NaScSn2O6 in R3 by SevenNet-l3i5+D3(BJ) (machine-learned potential) -> enthalpy of formation -2.21 eV atom⁻¹
Pt5Cu in Cmmm by DFT-r2SCAN -> enthalpy of formation -0.10 eV atom⁻¹
TaV2 in Cmmm by SevenNet-l3i5 (machine-learned potential) -> enthalpy of formation -0.02 eV atom⁻¹
ScPt2Zn2 in P4/mmm by DFT-PBEsol -> enthalpy of formation -0.67 eV atom⁻¹
CoOBr in Pmmn by DFT (LDA) (remark: doubtful: it includes the strain energy of another functional's geometry) -> enthalpy of formation -1.01 eV atom⁻¹
C10H4O2S4 in P-1 by rVV10 -> enthalpy of formation -0.18 eV atom⁻¹
SrTeSe2 in P4mm by BEEF-vdW -> enthalpy of formation -0.97 eV atom⁻¹
MgPb2Sn2S5 in R3m by DFT-PBEsol -> enthalpy of formation -0.66 eV atom⁻¹
MnFeCoNi5 in Amm2 by DFT (LDA) (remark: doubtful: it includes the strain energy of another functional's geometry) -> enthalpy of formation 0.02 eV atom⁻¹
SnGe3Te4 in R-3m by DFT-PBEsol -> enthalpy of formation -0.13 eV atom⁻¹
Cs2RhI5 in P4/mmm by SevenNet-0 (machine-learned potential) -> enthalpy of formation -1.06 eV atom⁻¹
GeZnO2 in P4mm by LAK (remark: doubtful: it includes the strain energy of another functional's geometry) -> enthalpy of formation -1.21 eV atom⁻¹
Sb2TeSe2 in C2/m by rev-vdW-DF2 -> enthalpy of formation -0.23 eV atom⁻¹
NbMoWReSe8 in Pmm2 by rVV10 -> enthalpy of formation -0.48 eV atom⁻¹
CoAl2 in I4/mmm by RPA@r²SCAN -> enthalpy of formation -0.36 eV atom⁻¹
Y3BiO7 in Cmcm by mBEEF (remark: doubtful: it includes the strain energy of another functional's geometry) -> enthalpy of formation -3.04 eV atom⁻¹